Task: estimate the result of a mean-field microkinetic model on rev-vdW-DF2 (worse than guessing on published processes) for thermal ALD of HfSi on Si-terminated HfSi(210) (axes b < c < a) from Hf(N(CH3)2)3Cp, then SiCl4, then H2 (doses: 10 Pa for 2 s then 100 Pa for 10 s then 100 Pa for 10 s, with 5 s purges) (remark: this model missed its lab check; the model has no sink for the precursor's carbon, so any that stays limits growth; some by-products' volatility is assumed; no growth of HfSi, with solid HfN favoured; that may be false, as this functional puts deposition too far uphill; the amount may depend on the film's assumed reach; not yet steady).
Answer: net Hf growth per cycle (400 °C) 0.034 atoms/nm² and net Si growth per cycle (400 °C) 0.11 atoms/nm²